We ran r²SCAN+rVV10 on InPTe4 in P-42c and found that its modulus of rigidity (G) is 6.0 GPa, its Young's modulus E is 15.9 GPa, its Poisson's ratio ν is 0.33, its crystal density is 4.90 g/cc, its K is 15.2 GPa and its Ranganathan–Ostoja-Starzewski anisotropy index is 8.0. We ran DFT-r2SCAN on orthorhombic Hf₄BN₂ in Cmcm and found that its modulus of rigidity (G) is 130 GPa, its Young's modulus E is 326 GPa, its Poisson's ratio ν is 0.25, its crystal density is 13.1 g/cc, its K is 219 GPa and its Ranganathan–Ostoja-Starzewski anisotropy index is 0.09. We ran DFT-r2SCAN on trigonal LaBiSnO₆ in P3̄1c and found that its modulus of rigidity (G) is 51.1 GPa, its Young's modulus E is 135 GPa, its Poisson's ratio ν is 0.32, its crystal density is 6.92 g/cc, its K is 123 GPa and its Ranganathan–Ostoja-Starzewski anisotropy index is 0.67. When monoclinic Dy₂GeO₅ in C2/c is calculated with DFT-r2SCAN, the modulus of rigidity (G) is 54.6 GPa, the Young's modulus E is 132 GPa, the Poisson's ratio ν is 0.21, the crystal density is 7.09 g/cc, the K is 71.8 GPa and the Ranganathan–Ostoja-Starzewski anisotropy index is 1.0. We ran DFT-r2SCAN on tetragonal Sc₂Pd₈Te in P4/mmm and found that its modulus of rigidity (G) is 58.0 GPa, its Young's modulus E is 154 GPa, its Poisson's ratio ν is 0.33, its crystal density is 9.65 g/cc, its K is 147 GPa and its Ranganathan–Ostoja-Starzewski anisotropy index is 0.47. When orthorhombic Cu₂OSe in Cmcm is calculated with DFT-r2SCAN, the modulus of rigidity (G) is 17.2 GPa, the Young's modulus E is 48.6 GPa, the Poisson's ratio ν is 0.42, the crystal density is 6.65 g/cc, the K is 92.6 GPa and the Ranganathan–Ostoja-Starzewski anisotropy index is 2.4. We ran DFT-r2SCAN on tetragonal Hf₄ZrRh in P4/mmm and found that its modulus of rigidity (G) is 51.5 GPa, its Young's modulus E is 135 GPa, its Poisson's ratio ν is 0.31, its crystal density is 12.1 g/cc, its K is 119 GPa and its Ranganathan–Ostoja-Starzewski anisotropy index is 0.54. When cubic AlTi₇N₈ in Fm3̄m is calculated with DFT-r2SCAN, the modulus of rigidity (G) is 194 GPa, the Young's modulus E is 476 GPa, the Poisson's ratio ν is 0.23, the crystal density is 5.26 g/cc, the K is 293 GPa and the Ranganathan–Ostoja-Starzewski anisotropy index is 0.08. We ran DFT-r2SCAN on orthorhombic VCrCoPt in Pmmm and found that its modulus of rigidity (G) is 84.4 GPa, its Young's modulus E is 211 GPa, its Poisson's ratio ν is 0.25, its crystal density is 11.1 g/cc, its K is 135 GPa and its Ranganathan–Ostoja-Starzewski anisotropy index is 1.3. When rhombohedral Sr₂LaAl₉ in R3̄m is calculated with DFT-r2SCAN, the modulus of rigidity (G) is 40.9 GPa, the Young's modulus E is 101 GPa, the Poisson's ratio ν is 0.23, the crystal density is 3.57 g/cc, the K is 62.4 GPa and the Ranganathan–Ostoja-Starzewski anisotropy index is 0.17. When hexagonal LaPt₂Zn₃ in P6/mmm is calculated with DFT-r2SCAN, the modulus of rigidity (G) is 45.4 GPa, the Young's modulus E is 121 GPa, the Poisson's ratio ν is 0.34, the crystal density is 11.1 g/cc, the K is 122 GPa and the Ranganathan–Ostoja-Starzewski anisotropy index is 0.06. We ran DFT-r2SCAN on Hf10C9 in C2/c and found that its modulus of rigidity (G) is 178 GPa, its Young's modulus E is 422 GPa, its Poisson's ratio ν is 0.19, its crystal density is 12.6 g/cc, its K is 223 GPa and its Ranganathan–Ostoja-Starzewski anisotropy index is 0.01.